crystal, case, method, remark, "ΔE_seg (reference: solute at its most stable site in bulk Mo, negative = favourable) [eV]"
interstitial C at the asymmetric 61.9° grain boundary (1 -5 5)/(-7 -1 1) (Σ17) in bcc Mo, "site ranked 7 of 64 from the most stable by a learned potential, 0.71 solute atoms per nm²", r²SCAN, not checked against measurements, -1.55